Calculated properties

With DFT-HSE06, we obtain for RbKF₂ (R3̄m, No. 166) a calculated bandgap energy of 7.82 eV.
With TM, we obtain for AlCu (P6/mmm, No. 191) (uniaxial [11̄00] strain of +1.2%) a density of states within about 0.2 eV of the Fermi energy of 0.306 states/eV per atom, an energy relative to the unstrained structure of 0.593 meV/atom and a uniaxial stress (tension positive) of 1.613 GPa.
Calculations on Hf₂V₃Pt (R3̄m, No. 166) (uniaxial [0001] strain of -1.5%) with DFT-HSE06 (remark: without LO-TO splitting) yield a maximum zone-center phonon frequency (no LO-TO splitting) of 333 1/cm.
Calculations on Li₂SiSSe₂ (Cmc2₁, No. 36) with optB88-vdW yield a hole conductivity effective mass (directional harmonic mean) of 0.915 m_e.
With DFT-PBEsol, we obtain for CaIrGaAl (R3m) a bulk modulus B_0 of 75 GPa.
With DFT-PBEsol, we obtain for AgCuIn (I4mm) (-4.5% biaxial strain in the (100) plane, other dimensions held) a lowest zone-centre optic mode frequency (negative when imaginary) of 140.2 1/cm.
With DFT-r2SCAN, we obtain for Li₇TaO₆ (R3, No. 146) (+2.4% (0001) biaxial strain, out-of-plane dimension fixed) an average nearest-neighbor distance ⟨d_NN⟩ of 1.958 Å, a distance from tantalum to the closest atom in its first coordination shell of 1.990 Å and a distance from Ta to its farthest first-shell neighbor of 2.045 Å.
With DFT-HSE06, we obtain for Pd₂AuSn (Fm3̄m, No. 225) (remark: doubtful: it includes the strain energy of another functional's geometry) an enthalpy of formation of -0.52 eV per atom.